Computed values

When the splitting of surface-bound SiCl2F2 into surface-bound SiClF2 and one chlorine adatom on the nickel/silicon-terminated (010) face of NiSi (b the shortest axis, c the longest) is calculated with rev-vdW-DF2, the Si-Cl distance in the transition state (breaking bond) is 2.14 Å, the magnitude of the transition state's imaginary frequency (rigid slab) is 105 cm-1, the net Bader charge on the adsorbate in the transition state is -0.23 e and the zero-point correction to the forward barrier is -0.02 eV.
When SiHCl(ads) → SiH(ads) + Cl(ads) on the Rh(100) surface is calculated with rev-vdW-DF2 (remark: the saddle is mainly another motion than the bond's breaking), the Si-Cl distance in the transition state (breaking bond) is 2.29 Å, the magnitude of the transition state's imaginary frequency (rigid slab) is 41 cm-1, the net Bader charge on the adsorbate in the transition state is 0.44 e and the zero-point correction to the forward barrier is 0.00 eV.
When the reaction SiH3Cl* → SiH3* + Cl* on Ni-terminated δ-Ni2Si(100) (axes b < a < c) precovered with 5.7 Cl per nm² (1.05 nm² cell) is calculated with rev-vdW-DF2 (remark: the barrier may be too high, as the path starts above the reactants' lowest state), the Si-Cl distance in the transition state (breaking bond) is 2.69 Å, the magnitude of the transition state's imaginary frequency (rigid slab) is 75 cm-1, the net Bader charge on the adsorbate in the transition state is -0.08 e and the zero-point correction to the forward barrier is 0.00 eV.
We ran rev-vdW-DF2 on the dissociation of adsorbed Si2Cl6 into adsorbed SiCl2SiCl3 and Cl on the Si-terminated C54-TiSi2(111) surface precovered with 3.7 N(CH3)2/nm² (1.36 nm² cell) (remark: the barrier may be too low, as DFT didn't follow the whole path) and found that its Si-Cl distance in the transition state (breaking bond) is 3.03 Å, its magnitude of the transition state's imaginary frequency (rigid slab) is 19 cm-1, its net Bader charge on the adsorbate in the transition state is -1.07 e and its zero-point correction to the forward barrier is -0.06 eV.
When SiHCl3* ⟶ SiHCl2* + Cl* on a 15.8 nm⁻² Si-precovered, Si-terminated PtSi(011) surface (b < a < c) (1.58 nm² cell) is calculated with rev-vdW-DF2 (remark: the search may have missed a lower arrangement of the layer; the saddle is mainly another motion than the bond's breaking), the Si-Cl distance in the transition state (breaking bond) is 2.16 Å, the magnitude of the transition state's imaginary frequency (rigid slab) is 40 cm-1, the net Bader charge on the adsorbate in the transition state is -0.39 e and the zero-point correction to the forward barrier is -0.02 eV.